Calculated properties

monoclinic BaSn2O3 (C2), at 300 kelvin by r2SCAN => cubic anharmonic force as a percentage of the harmonic force at classical thermal displacements 19, percent of heat-carrying phonon scattering due to four-phonon processes 14, 100 × κC/(κP + κC) 13
quartz (SiO2) (P3_221), at 300 kelvin by r2SCAN => cubic anharmonic force as a percentage of the harmonic force at classical thermal displacements 12, percent of heat-carrying phonon scattering due to four-phonon processes 26, 100 × κC/(κP + κC) 6
tetragonal Rb2NaMnF6 (I4/mmm), at 300 kelvin by r2SCAN+U => cubic anharmonic force as a percentage of the harmonic force at classical thermal displacements 21, percent of heat-carrying phonon scattering due to four-phonon processes 18, 100 × κC/(κP + κC) 14
orthorhombic BiIn2Se4 (Imma), at 300 kelvin by r2SCAN+rVV10 => cubic anharmonic force as a percentage of the harmonic force at classical thermal displacements 26, percent of heat-carrying phonon scattering due to four-phonon processes 10, 100 × κC/(κP + κC) 31
orthorhombic LiEuO2 (Pnma), at 300 kelvin by r2SCAN => cubic anharmonic force as a percentage of the harmonic force at classical thermal displacements 19, percent of heat-carrying phonon scattering due to four-phonon processes 14, 100 × κC/(κP + κC) 12
tetragonal MgInAlS4 (I-4), at 300 kelvin by r2SCAN => cubic anharmonic force as a percentage of the harmonic force at classical thermal displacements 19, percent of heat-carrying phonon scattering due to four-phonon processes 8, 100 × κC/(κP + κC) 1
Sr4Se3S (R-3m), at 600 K by r2SCAN+rVV10 => cubic anharmonic force as a percentage of the harmonic force at classical thermal displacements 27, percent of heat-carrying phonon scattering due to four-phonon processes 19, 100 × κC/(κP + κC) 6
rhombohedral Mg2ScNbO6 (R3), at 300 kelvin by r2SCAN => cubic anharmonic force as a percentage of the harmonic force at classical thermal displacements 15, percent of heat-carrying phonon scattering due to four-phonon processes 3, 100 × κC/(κP + κC) 5